First-principles data

Compound, Method, Result
Ru (10-12) grain boundary with substitutional S at the tight site, "r²SCAN (relaxing)", segregation energy normalised per defect -1.80 eV; excess volume Vex 0.614 Å; resistance-area product 0.4945 fΩ m²
Σ9(221) copper bicrystal with sulfur impurities occupying interstitial voids 1 and 3 of the boundary, PET-MAD (a learned potential), segregation energy normalised per defect -0.369 eV; excess volume Vex 1.97 Å
Σ5(210) grain boundary in Cu with C at interstitial site 2 and a vacancy at the loose site (2-fold supercell), PET-MAD (a learned potential), segregation energy normalised per defect -0.208 eV; grain-boundary energy γGB 1.40 J m⁻²; excess volume Vex 0.856 Å